Simulation summary

When Ta on Zr's site in monoclinic ZrO2 (P21/c) (charge 0, spin 1/2, about C1 symmetry, nucleus: Zr with 7 O at 2.06 to 2.27 Å, 3.47 Å from the atom with the most spin) is calculated with PBEsol on HSE06 geometries (remark: hardly checked against measurements for such a metal; the isotropic part is numerically unsure by about 3 MHz; the isotropic part lacks core polarization), the ⁹¹Zr isotropic hyperfine coupling constant is -6.23 MHz.

When an Y–La defect pair (Y_Hf–La_Zr) in ordered Hf0.5Zr0.5O2 (Pc) (polar orthorhombic phase, Hf and Zr in alternate (001) planes, charge -1, spin 1/2, about C1 symmetry, nucleus: Zr with 7 O at 2.03 to 2.31 Å, 2.13 Å from the atom with the most spin) is calculated with PBEsol on HSE06 geometries (remark: this charge is never the stable one; the isotropic part is numerically unsure by about 3 MHz; the isotropic part lacks core polarization), the ⁹¹Zr isotropic hyperfine coupling constant is 11.2 MHz.